crystal & symmetry & method & result \\
\hline
Y6Ge2PSe3 & C2/m & r²SCAN & bare plasma frequency ω$_{pl}$ 3.13 eV; root mean square (RMS) electron velocity on the Fermi surface 7.16 ×10⁵ m/s; product of resistivity and mean free path 37.1 ×10⁻¹⁶ Ω m²; minimum plasma frequency 2.65 eV; maximum plasma frequency 3.46 eV; ρλ product along the best axis 31.6 ×10⁻¹⁶ Ω m² \\
MnNiP$_{2}$ & #31 & r²SCAN & bare plasma frequency ω$_{pl}$ 2.87 eV; root mean square (RMS) electron velocity on the Fermi surface 2.84 ×10⁵ m/s; product of resistivity and mean free path 17.9 ×10⁻¹⁶ Ω m²; minimum plasma frequency 2.38 eV; maximum plasma frequency 3.41 eV; ρλ product along the best axis 13.9 ×10⁻¹⁶ Ω m² \\
Mg$_{3}$Ag$_{13}$ & #99 & r²SCAN & bare plasma frequency ω$_{pl}$ 7.23 eV; root mean square (RMS) electron velocity on the Fermi surface 11.8 ×10⁵ m/s; product of resistivity and mean free path 11.5 ×10⁻¹⁶ Ω m²; minimum plasma frequency 6.41 eV; maximum plasma frequency 7.60 eV; ρλ product along the best axis 10.6 ×10⁻¹⁶ Ω m² \\
Ni6SnGe & P-6m2 & r²SCAN & bare plasma frequency ω$_{pl}$ 4.09 eV; root mean square (RMS) electron velocity on the Fermi surface 3.81 ×10⁵ m/s; product of resistivity and mean free path 12.2 ×10⁻¹⁶ Ω m²; minimum plasma frequency 3.28 eV; maximum plasma frequency 5.35 eV; ρλ product along the best axis 6.89 ×10⁻¹⁶ Ω m² \\
BaCuSi & #198 & r²SCAN & bare plasma frequency ω$_{pl}$ 2.04 eV; root mean square (RMS) electron velocity on the Fermi surface 2.96 ×10⁵ m/s; product of resistivity and mean free path 37.6 ×10⁻¹⁶ Ω m² \\
MgPtSe2 & Immm & r2SCAN+rVV10 & bare plasma frequency ω$_{pl}$ 0.80 eV; root mean square (RMS) electron velocity on the Fermi surface 3.07 ×10⁵ m/s; product of resistivity and mean free path 255 ×10⁻¹⁶ Ω m²; minimum plasma frequency 0.45 eV; maximum plasma frequency 0.93 eV; ρλ product along the best axis 199 ×10⁻¹⁶ Ω m² \\
Ba$_{8}$PtAu$_{2}$ & #12 & r²SCAN & bare plasma frequency ω$_{pl}$ 1.60 eV; root mean square (RMS) electron velocity on the Fermi surface 2.18 ×10⁵ m/s; product of resistivity and mean free path 46.1 ×10⁻¹⁶ Ω m²; minimum plasma frequency 1.52 eV; maximum plasma frequency 1.76 eV; ρλ product along the best axis 39.4 ×10⁻¹⁶ Ω m² \\
La$_{2}$NiSiN & #11 & r²SCAN & bare plasma frequency ω$_{pl}$ 2.27 eV; root mean square (RMS) electron velocity on the Fermi surface 2.82 ×10⁵ m/s; product of resistivity and mean free path 30.2 ×10⁻¹⁶ Ω m²; minimum plasma frequency 1.20 eV; maximum plasma frequency 3.50 eV; ρλ product along the best axis 13.7 ×10⁻¹⁶ Ω m² \\
Zr$_{2}$ZnSb$_{3}$ & #115 & r²SCAN & bare plasma frequency ω$_{pl}$ 3.65 eV; root mean square (RMS) electron velocity on the Fermi surface 5.06 ×10⁵ m/s; product of resistivity and mean free path 20.3 ×10⁻¹⁶ Ω m²; minimum plasma frequency 2.39 eV; maximum plasma frequency 4.15 eV; ρλ product along the best axis 16.3 ×10⁻¹⁶ Ω m² \\
LaMg$_{2}$InSn & #107 & r²SCAN & bare plasma frequency ω$_{pl}$ 3.48 eV; root mean square (RMS) electron velocity on the Fermi surface 4.14 ×10⁵ m/s; product of resistivity and mean free path 18.9 ×10⁻¹⁶ Ω m²; minimum plasma frequency 3.06 eV; maximum plasma frequency 4.21 eV; ρλ product along the best axis 12.3 ×10⁻¹⁶ Ω m² \\
Ta$_{2}$Nb$_{3}$W$_{2}$ & #12 & r²SCAN & bare plasma frequency ω$_{pl}$ 6.23 eV; root mean square (RMS) electron velocity on the Fermi surface 5.09 ×10⁵ m/s; product of resistivity and mean free path 7.01 ×10⁻¹⁶ Ω m²; minimum plasma frequency 5.97 eV; maximum plasma frequency 6.61 eV; ρλ product along the best axis 6.33 ×10⁻¹⁶ Ω m² \\
LiTl & #64 & r²SCAN & bare plasma frequency ω$_{pl}$ 3.28 eV; root mean square (RMS) electron velocity on the Fermi surface 5.30 ×10⁵ m/s; product of resistivity and mean free path 26.1 ×10⁻¹⁶ Ω m²; minimum plasma frequency 3.01 eV; maximum plasma frequency 3.61 eV; ρλ product along the best axis 22.8 ×10⁻¹⁶ Ω m² \\
La2CuZn3Al4 & P-4m2 & r²SCAN & bare plasma frequency ω$_{pl}$ 4.56 eV; root mean square (RMS) electron velocity on the Fermi surface 6.69 ×10⁵ m/s; product of resistivity and mean free path 16.4 ×10⁻¹⁶ Ω m²; minimum plasma frequency 3.89 eV; maximum plasma frequency 4.86 eV; ρλ product along the best axis 14.5 ×10⁻¹⁶ Ω m² \\
Sr$_{2}$Ag$_{3}$AuIn$_{4}$ & #115 & r²SCAN & bare plasma frequency ω$_{pl}$ 4.97 eV; root mean square (RMS) electron velocity on the Fermi surface 7.40 ×10⁵ m/s; product of resistivity and mean free path 15.4 ×10⁻¹⁶ Ω m²; minimum plasma frequency 2.71 eV; maximum plasma frequency 5.77 eV; ρλ product along the best axis 11.5 ×10⁻¹⁶ Ω m² \\
Pr$_{3}$RuI$_{3}$ & #11 & r2SCAN+rVV10 & bare plasma frequency ω$_{pl}$ 0.35 eV; root mean square (RMS) electron velocity on the Fermi surface 1.47 ×10⁵ m/s; product of resistivity and mean free path 663 ×10⁻¹⁶ Ω m²; minimum plasma frequency 0.19 eV; maximum plasma frequency 0.52 eV; ρλ product along the best axis 322 ×10⁻¹⁶ Ω m² \\
HfZr$_{2}$Pt$_{9}$ & #123 & r²SCAN & bare plasma frequency ω$_{pl}$ 2.23 eV; root mean square (RMS) electron velocity on the Fermi surface 6.26 ×10⁵ m/s; product of resistivity and mean free path 74.4 ×10⁻¹⁶ Ω m²; minimum plasma frequency 2.17 eV; maximum plasma frequency 2.26 eV; ρλ product along the best axis 73.3 ×10⁻¹⁶ Ω m² \\
Heusler Co$_{2}$TiSn & - & r²SCAN & bare plasma frequency ω$_{pl}$ 2.99 eV; root mean square (RMS) electron velocity on the Fermi surface 4.79 ×10⁵ m/s; product of resistivity and mean free path 26.9 ×10⁻¹⁶ Ω m²; current spin polarisation P 100 % \\
Ti$_{4}$CoNiAs$_{2}$ & #6 & r²SCAN & bare plasma frequency ω$_{pl}$ 2.36 eV; root mean square (RMS) electron velocity on the Fermi surface 2.32 ×10⁵ m/s; product of resistivity and mean free path 22.5 ×10⁻¹⁶ Ω m²; minimum plasma frequency 2.02 eV; maximum plasma frequency 2.60 eV; ρλ product along the best axis 18.8 ×10⁻¹⁶ Ω m² \\
La$_{2}$Ni$_{3}$Ir & #166 & r²SCAN & bare plasma frequency ω$_{pl}$ 3.45 eV; root mean square (RMS) electron velocity on the Fermi surface 3.27 ×10⁵ m/s; product of resistivity and mean free path 14.3 ×10⁻¹⁶ Ω m²; minimum plasma frequency 3.42 eV; maximum plasma frequency 3.46 eV; ρλ product along the best axis 14.1 ×10⁻¹⁶ Ω m² \\
Ca$_{5}$YMg$_{6}$ & #71 & r²SCAN & bare plasma frequency ω$_{pl}$ 4.27 eV; root mean square (RMS) electron velocity on the Fermi surface 5.31 ×10⁵ m/s; product of resistivity and mean free path 15.3 ×10⁻¹⁶ Ω m²; minimum plasma frequency 3.97 eV; maximum plasma frequency 4.50 eV; ρλ product along the best axis 14.2 ×10⁻¹⁶ Ω m² \\
Hf3AsP2 & P63/mmc & r²SCAN & bare plasma frequency ω$_{pl}$ 4.18 eV; root mean square (RMS) electron velocity on the Fermi surface 5.67 ×10⁵ m/s; product of resistivity and mean free path 16.5 ×10⁻¹⁶ Ω m²; minimum plasma frequency 4.07 eV; maximum plasma frequency 4.40 eV; ρλ product along the best axis 15.0 ×10⁻¹⁶ Ω m² \\
hexagonal ErNi2Al3 & No. 191 & r²SCAN & bare plasma frequency ω$_{pl}$ 4.07 eV; root mean square (RMS) electron velocity on the Fermi surface 5.22 ×10⁵ m/s; product of resistivity and mean free path 17.3 ×10⁻¹⁶ Ω m²; minimum plasma frequency 3.64 eV; maximum plasma frequency 4.83 eV; ρλ product along the best axis 13.8 ×10⁻¹⁶ Ω m² \\
PtCuAl & #12 & r²SCAN & bare plasma frequency ω$_{pl}$ 6.80 eV; root mean square (RMS) electron velocity on the Fermi surface 8.45 ×10⁵ m/s; product of resistivity and mean free path 9.60 ×10⁻¹⁶ Ω m²; minimum plasma frequency 6.29 eV; maximum plasma frequency 7.69 eV; ρλ product along the best axis 8.02 ×10⁻¹⁶ Ω m² \\
Ca2NiGa3 & P63/mmc & r²SCAN & bare plasma frequency ω$_{pl}$ 3.88 eV; root mean square (RMS) electron velocity on the Fermi surface 5.65 ×10⁵ m/s; product of resistivity and mean free path 19.3 ×10⁻¹⁶ Ω m²; minimum plasma frequency 3.24 eV; maximum plasma frequency 4.17 eV; ρλ product along the best axis 17.6 ×10⁻¹⁶ Ω m² \\